Compound	Space group	System	Functional	Remark	Result
β-Si3N4	P63/m	C on Si's site next to P on Si's site, in its lowest form at each charge	DD-r2SCAN	its two charges lie on unlike sites or axes; not checked against measurements	(0/+1) donor level above the valence band 3.51 eV; pressure dependence of the (+1/0) level above E_V, d(E_T − E_V)/dP 4 meV/GPa; d[E_C − ε(+1/0)]/dP 10 meV/GPa
adsorbate-free Ir (111) facet	-	Si atom (bonded to 3 C and Cl) of intact adsorbed SiMe3Cl, adsorption density 0.98 nm⁻²	RPBE ΔSCF on r2SCAN+rVV10 geometries	its lab check passed, but had no case like this; at best metastable, as a reacted form is lower	binding energy of the Si 2p3/2 photoemission line (zero at the Fermi level, calibrated using one measured line) 100.93 eV
polar orthorhombic Hf0.5Zr0.5O2 (space group Pca2_1) with 12.5% of the cations replaced by Gd and 12.5% by Ta	-	mechanically free, single Hf12Zr12Gd4Ta4O64 SQS, monodomain, long axis as 1, polarization as 3, sign of P taken from the fluorite reference	DFT (LDA)	not checked against measurements	second-order elastic constant C44 86 GPa; second-order elastic constant C55 88 GPa; second-order elastic constant C66 128 GPa
B19 AuCd	Pmma, no. 51	crystal structure from r2SCAN, cell edges b, a, c in order of increasing length	DFT-r2SCAN	-	mean Fermi velocity v_F 15.1 ×10⁵ m/s
dimer-reconstructed Si(100)-(2×1) surface with each dimer atom capped by one F	-	etch step (*Si)2(*SiF)Si• + CF4(g) → (*Si)2(*SiF)SiF + CF3(g) (the dangling bond taking F from CF4), 1.18 nm² surface cell	HSE06-D3(BJ)//r2SCAN+rVV10	this method missed its lab check on barriers; semilocal DFT tends to lower or remove radicals' barriers	barrier height measured from the adsorbed state 1.44 eV; transition-state energy vs. reactants at infinite separation 1.28 eV; barrier for the reverse step, starting from the adsorbed products 1.49 eV; effective activation energy E_a,eff (largest uphill climb from any state to a later one, desorption included) 1.44 eV
SiCl4 on the (101) face of fluorinated anatase TiO2 with 5.2 terminal F and 5.2 bridging F per nm²	-	adsorbed as the whole molecule, 0.86 per square nanometre	rev-vdW-DF2//r2SCAN+rVV10	not checked against measurements	adsorption energy, negative when adsorption is favourable -0.27 eV
wurtzite gallium(III) nitride	-	Sc–vacancy complex (Sc_{Ga}–V_{Ga}), spin state with total moment 2 μB for defect charge -1 and 1 μB for defect charge -2	DFT-r2SCAN	-	total mass-weighted distortion ΔQ (-1/-2) 1.46 amu^½ Å; max. atomic displacement, -1/-2 0.10 Å
oxygen vacancy with incorporated hydrogen near the interface between amorphous Al2O3 and the amorphous InGaZn4O7 beneath it	-	a-Al2O3 side of interface 1, d = 0.7 Å	DFT-HSE06	one site in one model; includes a wider rearrangement of the stack; a lower structure may be missing; the passivant doesn't stay bonded at the defect; its depth differs with its charge; not checked against measurements	DFT reaction energy of passivation against H2 molecules, E_F at mid-gap in amorphous InGaZn4O7 (negative values exothermic) -2.06 eV
the gas-phase ion-pair formation e⁻ + SnMe3(NCO) → SnMe2(NCO)⁺ + CH3⁻ + e⁻	-	-	PBE0-D3(BJ)//ωB97X-D3(BJ)	not checked against measurements	0 K thermochemical threshold energy 9.88 eV
cubic magnesia (MgO)	Fm-3m, no. 225	magnesium–oxygen divacancy (V_{Mg}–V_{O}), charge -1, spin 1/2, about C4v symmetry, nucleus: O with 6 Mg at 2.09 to 2.12 Å, 3.59 Å from the atom with the most spin, mean of 4 alike	DFT-HSE06	-	¹⁷O principal hyperfine coupling constant (smallest in magnitude) -0.97 MHz; intermediate-magnitude principal value of the ¹⁷O hyperfine tensor -1.00 MHz; ¹⁷O HFC principal value A_ii (greatest in magnitude) -1.34 MHz; A_iso^core(¹⁷O) -0.01 MHz
Sr in place of Hf paired with a vacancy of O at the 180° domain wall on (010) in polar orthorhombic (Pca21) HfO2	-	with the tetragonal pattern kept and the polar layers in register, charge 0, defect at (0, 0, 0) and (0.25, -0.25, 0.25) of the non-polar parent's cell, 3-fold O site, one defect per 53 Å² of wall, wall moving with oxygen staying in its cation tetrahedron	r2SCAN+rVV10	not checked against measurements; the defect partly reverses its neighbours; the defect changes its form as the wall passes; a layer can be half reversed, so the wall's places are only nominal; an upper bound	migration barrier for the domain-wall step through the defect, easier direction 0.070 eV; ΔE‡ of the domain-wall step through the defect, harder direction 1.862 eV; overall DW propagation barrier across the defect site (easier direction) 0.920 eV; overall activation energy for the domain wall to cross the defect, harder direction 2.000 eV
isolated neutral B–N diatomic system	-	energies in the center-of-mass system, classical scattering by the repulsive branch of the lowest state identified	scalar-relativistic CCSD(T)	not checked against measurements; less sure, as one determinant describes the pair poorly	diffusion cross section at 1000 eV 0.175 Å²; diffusion cross section at 3000 eV 0.0551 Å²
gas-phase reaction Mo(OMe)6 → Mo(OMe)5 + OMe	-	-	PBE0-D3(BJ)	not checked against measurements	bond-breaking enthalpy at 298 K 206.9 kJ mol⁻¹; entropy change of the reaction at 298 K and 1 bar 205 J/(mol K)
gaseous SiF3(SH)	-	name: trifluoro(sulfanyl)silane	binary-encounter-Bethe (BEB) theory on Hartree-Fock orbitals with an ωB97M-V threshold	not checked against measurements	σ_ion (total, electron impact, 12 eV) 0.109 Å²; σ_ion (total, electron impact, 15 eV) 0.577 Å²; σ_ion (total, electron impact, 20 eV) 1.69 Å²; σ_ion (total, electron impact, 30 eV) 4.28 Å²; σ_ion (total, electron impact, 50 eV) 6.90 Å²; σ_ion (total, electron impact, 70 eV) 7.81 Å²
dangling bond on an N atom bonded to three Ga, near Si3N4/polar-GaN interfaces	-	0.9 Å into the GaN from interface 2, the N face, (000-1), of GaN against Si3N4, total charge 0, reaction: N-H + H′2 → N-H′ + HH′	DFT-HSE06	one path at one site in one model; more than one step, with one saddle converged; not checked against measurements	transition state (TS) energy with the non-interacting neutral passivated defect and H2 gas molecule as the reference 2.35 eV
Cu2O(100) with a bridging OH density of 5.6 nm⁻², as a model of the native oxide on Cu	-	reaction O-H* + MoF6 → O-MoF5* + HF, 1.43 nm² slab cell, gas phase at 10 Pa	transition-state theory on optB88-vdW//r2SCAN+rVV10	r2SCAN+rVV10 missed its lab check on sticking probabilities; a spin crossing wasn't calculated; a structure isn't fully relaxed; an electron probably moves on adsorption; the adsorbed molecule is an ion	Arrhenius activation energy of the reaction from the adsorbed state at 250 °C 0.61 eV; log k (base 10, k in s⁻¹) for the surface reaction from the adsorbed state at 250 °C 5.8
the gas-phase dissociative electron attachment e⁻ + SO2Cl → SO2 + Cl⁻	-	-	PBE0-D3(BJ)//ωB97X-D3(BJ)	not checked against measurements	0 K thermochemical threshold energy -2.77 eV
amorphous In-Ga-Zn oxide (In:Ga:Zn = 1:4:1)	-	Zn atom (neighbours O at 1.95, 2.01, 2.05 and 2.26 Å; nearest metal Ga at 2.81 Å; 1.78 Å from the defect) at an O vacancy (charge +1; the missing O was bonded to 2 Ga and 1 Zn; nearest metals Zn at 1.8 Å, Ga at 1.8 Å, Ga at 2.3 Å, Zn at 3.5 Å and In at 3.6 Å)	DFT-r2SCAN	a learned potential made the glass; this form is never the stable one in HSE06	spin-up minus spin-down s-electron count in the atomic PAW sphere 0.033 electrons; spin-up minus spin-down p occupancy of the atom's PAW sphere 0.043 electrons; spin-up minus spin-down d occupation in the atom's PAW sphere 0.018 electrons
one Co atom on a free-standing trigonal-prismatic (1H) WSe2 monolayer with two adjacent Se top-bottom pairs missing	-	adsorption site, 77-atom periodic sheet	HSE06+rVV10 on r2SCAN+rVV10 geometries	-	highest occupied eigenvalue aligned to the electrostatic vacuum potential on the atom's side -5.43 eV; absolute LUMO level on the vacuum scale, atom side -4.39 eV
amorphous In-Ga-Zn-O (In:Ga:Zn = 1:1:4)	-	Ga atom (bonded to 4 O; 3.99 Å from the defect) at an O vacancy holding one H (charge -1; as H on metal; the missing O was bonded to 1 Ga and 2 Zn; nearest metals Ga at 1.9 Å, Zn at 2.0 Å, Zn at 2.5 Å, Zn at 3.5 Å and Zn at 3.6 Å)	LAK on r2SCAN geometries	such values missed their lab check; a learned potential made the glass; metals trap two of the electrons, and in HSE06 such forms are almost never as stable as charge +1; includes a lasting rearrangement of the glass	⁷¹Ga NMR quadrupolar coupling parameter C_Q 10.1 MHz
gas-phase reaction Si(CH3)3(OCH3) + cyclo[OSiH2OSiH2OSiH2] → Si(CH3)3(OSiH2OSiH2OSiH2OCH3)	-	second reactant: a molecular model of a siloxane ring of three Si; surface modeled: silica	ωB97M-V//ωB97X-D3(BJ)	not checked against measurements	H(products) − H(reactants) at 298 K -43.4 kJ mol⁻¹; reaction Gibbs free energy (T = 100 °C, p = 1 bar) 14.3 kJ mol⁻¹; reaction Gibbs free energy (T = 200 °C, p = 1 bar) 31.1 kJ mol⁻¹; reaction Gibbs free energy (T = 300 °C, p = 1 bar) 48.0 kJ mol⁻¹; reaction Gibbs free energy (T = 400 °C, p = 1 bar) 64.9 kJ mol⁻¹
a-In-Ga-O (In:Ga = 1:1) containing an H_i defect	-	180-atom model no. 2	DFT-HSE06	a learned potential made the glass; the activation energy is too high, to judge by measurements; the highest saddle's energy is only estimated	long-range migration enthalpy E_m from the ground-state site, q = +1 1.38 eV
o-hafnium dioxide	Pca21, no. 29	diffusion of interstitial Co, path: the lowest for long-range travel along one line, charge +3	DFT-r2SCAN	a change of spin could lower the barrier; not checked against measurements	diffusion barrier 2.88 eV; migration volume (positive if pressure raises the barrier) -1.3 Å³
the gas-phase reaction ZnMe(tBu) → ZnMe + tBu	-	-	a collision-limit estimate on ωB97M-V//PBE0-D3(BJ)	not checked against measurements	log10 of the upper-bound first-order rate constant (s⁻¹) in the high-pressure limit at 200 °C -8.2; log10 of the upper-bound first-order rate constant (s⁻¹) in the high-pressure limit at 300 °C -3.4; log10 of the upper-bound first-order rate constant (s⁻¹) in the high-pressure limit at 400 °C 0.0